An H atom (neighbours In at 1.83 Å (which has 5 O), In at 1.96 Å (5 O); nearest O at 2.52 and 2.53 Å) at an O vacancy with one H 3.3 Å away (charge -1; as H on metal; the missing O was bonded to 3 In; the metals nearest to the vacant site are In at 1.4 Å, In at 1.9 Å, In at 2.3 Å, In at 3.1 Å and In at 3.8 Å) in In$_{2}$O$_{3}$ with an amorphous structure was studied in LAK on r²SCAN geometries (remark: such values missed their lab check, which had only other elements; a learned potential made the glass; metals trap two of the electrons, and in HSE06 such forms are almost never as stable as charge +1), where its ²H QCC (C_Q) equals 0.066 MHz and its electric-field-gradient (EFG) asymmetry η equals 0.23.

An H atom (neighbours Zn at 1.65 Å (which has 4 O), Zn at 1.82 Å (4 O); nearest O at 2.68 and 2.72 Å) at interstitial H (charge -1; as H on metal; nearest metals Zn at 1.7 Å, Zn at 1.8 Å, Ga at 3.0 Å, Ga at 3.1 Å and Ga at 3.1 Å) in gallium zinc oxide (amorphous, 1 Ga per 1 Zn) was studied in LAK on r²SCAN geometries (remark: such values missed their lab check, which had only other elements; a learned potential made the glass; usually not the lowest form at this charge), where its ²H QCC (C_Q) equals 0.068 MHz and its electric-field-gradient (EFG) asymmetry η equals 0.10.